Computed values

Task: estimate the DFT-PBEsol result for Ga2PAs (space group P-4m2).
Answer: volume per atom 21.3 Å^3/atom

Q: What does DFT-PBEsol give for Br incorporated on the Te sublattice (Br_Te) (site 5 of 5) in ordered Mg0.2Zn0.8Te (space group Cm) (1 in 15) (remark: doubtful)?
A: The substitutional energy is 0.74 eV.

Task: estimate the PET-OMat-S (machine-learned potential) result for Al3 As4 Ga4 In1 Sb4 (space group Pm).
Answer: Voigt–Reuss–Hill shear modulus 30.42 GPa, modulus of elasticity (Hill average) 76.06 GPa, highest phonon frequency at q = 0 for the cell used in the calculation 325.9 cm⁻¹ and enthalpy of mixing ΔH_mix from the Pm end members InGa4Al3As8 and InGa4Al3Sb8 25.59 meV atom⁻¹

Q: What does DFT-PBEsol give for Ca4AsSbO (space group I4mm)?
A: The electron effective mass is 0.23 m0.

Task: estimate the DFT-PBE result for a (11-20)-oriented surface of Ga2 N1 P1 (space group P3m1) (7.1 Å film).
Answer: E_vac − E_VBM 5.35 eV

Q: What does DFT (LDA) give for cubic boron arsenide (space group F-43m) (remark: doubtful: it includes the strain energy of another functional's geometry)?
A: The E_f is -0.03 eV per atom.

Task: estimate the DFT-PBE result for B2 CoFe (space group Pm-3m).
Answer: density of states within about 0.2 eV of the Fermi energy 0.746 states/eV per atom, mean magnitude of the group velocity on the Fermi surface 3.768 10⁵ m/s, spin polarization P close to the Fermi level -59.21 % and largest local spin magnetic moment μ_spin 2.734 μ_B
Experiment gives it an ordered moment of 3 μB (CuZn type, for Fe, ordered state).

Q: What does DFT-PBE give for a (10-10)-oriented surface of TiTaN2 (titanium tantalum nitride) (space group P-3m1) (10.2 Å film)?
A: The specific surface energy is 1.83 J m⁻².